| Compound | Symmetry | Case | Functional | Calculated bandgap energy [eV] |
|---|---|---|---|---|
| GeSi$_{2}$O$_{6}$ | C222, no. 21 | at 3 GPa | r2SCAN+rVV10 | 4.98 |